1. Y12Fe6Bi (space group Im-3): DFT-r2SCAN electrons per atom (filled shells, Bi 6p) 3.9, band centre from the Fermi level (filled shells, Bi 6p) -3.05 eV
2. Ni5Ir2GaSi2 (space group P4/mbm): DFT-r2SCAN electrons per atom (filled shells, Ga 4p) 2.4, band centre from the Fermi level (filled shells, Ga 4p) -4.34 eV, electrons per atom (filled shells, Si 3p) 2.9, band centre from the Fermi level (filled shells, Si 3p) -5.41 eV
3. Ba4LaZr3O12 (space group Im-3m): DFT-r2SCAN electrons per atom (filled shells, Zr 4d) 1.8, band centre from the Fermi level (filled shells, Zr 4d) -2.63 eV, electrons per atom (filled shells, O 2p) 5.0, band centre from the Fermi level (filled shells, O 2p) -1.63 eV
4. RbUO3Cl (space group P21/m): DFT-r2SCAN electrons per atom (filled shells, Rb 4p) 6.0, band centre from the valence band top (filled shells, Rb 4p) -8.95 eV, electrons per atom (filled shells, U 6d) 1.7, band centre from the valence band top (filled shells, U 6d) -3.40 eV, electrons per atom (filled shells, U 5f) 2.6, band centre from the valence band top (filled shells, U 5f) -1.99 eV
5. Li5SbS4 (space group Immm): DFT-r2SCAN electrons per atom (filled shells, Sb 5s) 1.9, band centre from the valence band top (filled shells, Sb 5s) -8.03 eV, electrons per atom (filled shells, Sb 5p) 2.3, electrons per atom (filled shells, S 3p) 5.1, band centre from the valence band top (filled shells, S 3p) -2.75 eV
6. HgZnF6 (space group P-1): DFT-r2SCAN electrons per atom (filled shells, Hg 5d) 9.3, band centre from the Fermi level (filled shells, Hg 5d) -6.02 eV, electrons per atom (filled shells, Zn 3d) 9.8, band centre from the Fermi level (filled shells, Zn 3d) -4.35 eV, electrons per atom (filled shells, F 2p) 5.6, band centre from the Fermi level (filled shells, F 2p) -2.75 eV
7. CoNiCuGe (space group F-43m): DFT-r2SCAN electrons per atom (filled shells, Co 3d) 7.9, band centre from the Fermi level (filled shells, Co 3d) -2.33 eV, electrons per atom (filled shells, Ni 3d) 8.9, band centre from the Fermi level (filled shells, Ni 3d) -2.13 eV, electrons per atom (filled shells, Cu 3d) 9.7, band centre from the Fermi level (filled shells, Cu 3d) -3.23 eV
8. RbMgCrCl6 (space group P312): r²SCAN+U+rVV10 electrons per atom (filled shells, Rb 4p) 6.0, band centre from the valence band top (filled shells, Rb 4p) -8.67 eV, electrons per atom (filled shells, Cr 3d) 4.4, band centre from the valence band top (filled shells, Cr 3d) -1.91 eV, electrons per atom (filled shells, Cl 3p) 5.6, band centre from the valence band top (filled shells, Cl 3p) -1.69 eV